compound  space group  method  spin-orbit-induced spin splitting in the valence band [meV]  VB spin-splitting coefficient α [eV Å]  conduction-electron spin splitting [meV]  linear spin-splitting coefficient of the conduction band [eV Å]
Rb6AuBr5  C2/m  r2SCAN + SOC  0.00  0.00  0.00  0.00
orthorhombic MgFr2Se2  Ibam  r2SCAN + SOC  0.00  0.00  0.00  0.00